DFT results

Sn$_{7}$Ge$_{5}$ (No. 8); optB86b-vdW; density of states within about 0.4 eV of the Fermi energy 0.416 states/eV per atom
PdPtCu$_{2}$O$_{4}$ (No. 10), -3% uniaxial strain along [001], other dimensions held; MACE-MPA-0 (machine-learned potential); E(ε) − E(0) 9.065 meV per atom; uniaxial stress (+ tensile, − compressive) -8.766 GPa
BaSb$_{4}$O$_{6}$ (No. 123); HSE06; density of states within about 0.4 eV of the Fermi energy 0.101 states/eV per atom
Bi$_{2}$SbS$_{4}$ (No. 74); PBEsol; lowest zone-centre optic mode frequency (negative when imaginary) -102.4 cm^-1